## Sc2PN (P4/mmm)
AM05 results
remark: doubtful: the cell and its end members may not have kept one structure
ScN–ScP mixing energy (Fm3̄m endmembers as reference): 400.3 meV atom⁻¹

## VRuNi (P-6m2)
PBEsol results
remark: without LO-TO splitting
highest optical phonon frequency at Γ: 293 cm⁻¹

## Ca2NiPd (Immm)
PBEsol results
volume: 20.0 A^3/atom

## Ga3GeCN3 (Pm), at 1.5 GPa
r²SCAN results
lowest optical-branch frequency at the BZ center (negative for an imaginary mode): 143.1 cm⁻¹
ε∞ (isotropic average): 5.887
static refractive index n(0) averaged over directions: 2.426

## Cu₂ZnSnSe₃S (Cm, #8)
r²SCAN results
average distance from the Zn site to its 4 nearest neighbors: 2.442 angstrom

## Cs₂PbF₂Cl₂ (I4/mmm, #139)
PBEsol results
formation energy from the elements: -2.16 eV/atom

## MgRh2Si (Fm-3m)
rSCAN results
near-Fermi-level density of states (DOS, window half-width ≈ 0.2 eV): 0.315 states/eV per atom
average Fermi velocity: 4.739 10⁵ m/s

## Ti₂CoAl (F4̄3m, #216)
PBEsol results
formation energy from the elements: -0.27 eV/atom

## Ru₂NiAl₃ (P4/mmm, #123)
r2SCAN+rVV10 results
formation energy from the elements: -0.72 eV/atom

## GaAl3N3P (Cm), +3% biaxial strain in the (010) plane
LDA results
near-Fermi-level density of states (DOS, window half-width ≈ 0.2 eV): 0.081 states/eV per atom
energy difference ΔE with respect to the unstrained lattice: 18.74 meV atom⁻¹
average in-plane stress (σxx + σyy)/2 (tensile > 0): 7.425 GPa

## ordered Ba₀.₅Sr₀.₅Te (R3̄m, #166), +3% [112̄0] uniaxial strain
MACE-MPA-0 (machine-learned potential) results
remark: without LO-TO splitting
highest optical phonon frequency at Γ: 122 cm⁻¹

## titanite-type CaAlTaO₅
HSE06 results
calculated energy gap: 5.58 eV

## CsKNaSb (P3̄m1, #164)
PBEsol results
volume: 40.2 A^3/atom

## LaAgSi (I-4m2)
MACE-MPA-0 (machine-learned potential) results
remark: without LO-TO splitting
highest optical phonon frequency at Γ: 375 cm⁻¹

## ScCuSn (P6₃mc, #186)
r2SCAN-L results
calculated energy gap: 0.00 eV

## ordered YTiGe₀.₅Si₀.₅ (P4mm, #99)
SOGGA11 results
volume: 21.8 A^3/atom

## In3N2As (P3m1)
MACE-MPA-0 (machine-learned potential) results
remark: without LO-TO splitting
highest optical phonon frequency at Γ: 509 cm⁻¹

## CoNbVO₆ (P1, #1)
PBEsol results
remark: without LO-TO splitting
highest optical phonon frequency at Γ: 853 cm⁻¹

## Sr2LuAsO6 (Fm-3m)
BLYP results
highest zone-center phonon frequency of the computed cell: 735.0 cm⁻¹
polycrystalline Poisson's ratio ν (Hill average): 0.261
longitudinal sound speed in the polycrystalline material: 6.099 km s⁻¹
shear sound speed (polycrystalline): 3.471 km s⁻¹
Debye temperature from elastic wave velocities: 482.9 K

## Au₂Cu₃In (P6̄2m, #189)
r²SCAN results
(ρλ)_c: 8.195 10⁻¹⁶ Ω m²

## Ba3SrTaNbO9 (P3m1)
r2SCAN+D3(BJ)-ATM results
calculated energy gap: 3.66 eV

## CsCl-type PdCu, 12 GPa
PBEsol results
remark: without LO-TO splitting
highest optical phonon frequency at Γ: 251 cm⁻¹

## In₃NAs₂ (P3m1, #156), -3% [0001] uniaxial strain
HSE06 results
near-Fermi-level density of states (DOS, window half-width ≈ 0.2 eV): 0.066 states/eV per atom

## ordered CsYS₁.₅Te₀.₅ (P3m1, #156), -4.5% equibiaxial strain in (0001)
r²SCAN results
energy difference ΔE with respect to the unstrained lattice: 36.58 meV atom⁻¹
average in-plane stress (σxx + σyy)/2 (tensile > 0): -4.417 GPa